compound & space group & theory & electron effective mass [electron masses] \\
\hline
orthorhombic Cs$_{2}$PdPo$_{2}$ & Immm, orthorhombic & r2SCAN+rVV10 & 0.57 \\
monoclinic Na$_{2}$Mn(PO$_{4}$)F & P2$_{1}$/c, monoclinic & r2SCAN+U & 0.51 \\
rhombohedral TiTa(PO$_{4}$)$_{3}$ & R3c, rhombohedral & DFT (r2SCAN) & 7.80 \\
RbNaGa2Cl8 & R-3 & r2SCAN+rVV10 & 0.59 \\